{"formula": "rutile SnO2", "case": "Nb_Sn-Zn_Sn associate, charge +1, spin 1, about C1 symmetry, nucleus: Sn with 6 O at 2.02 to 2.21 Å, 3.69 Å from the atom with the most spin", "xc": "HSE06 hybrid DFT", "remark": "the isotropic part lacks core polarization", "isotropic ¹¹⁹Sn hyperfine coupling a [MHz]": 59.3, "axial ¹¹⁹Sn hyperfine coupling b (A∥ = a + 2b) [MHz]": 3.08}